Cs3SrNp2O9 (P3m1) by r2SCAN+U -> volume 17.8 Å³/atom